Calculated properties

Task: estimate the DFT-PBEsol result for the (11-20) surface of Y3AuZn2 (space group P-3m1) (10.0 Å film).
Answer: vacuum work function 3.52 eV

Task: estimate the DFT-PBEsol result for the (10-10) surface of Zr-Rh-Pd-Al compound Zr3RhPd2Al3 (space group No. 189) (film 18.5 angstroms in thickness).
Answer: vacuum work function 3.82 eV

Task: estimate the TM result for the Br_Se defect in a sheet of SSeSnZn (25% Br-doped) (remark: doubtful).
Answer: vacuum work function 4.83 eV

Q: What does vdW-DF2 give for the (001) surface of Rh-In-Sn compound Rh4InSn6 (space group No. 121) (film 9.7 angstroms in thickness)?
A: The vacuum work function is 4.78 eV.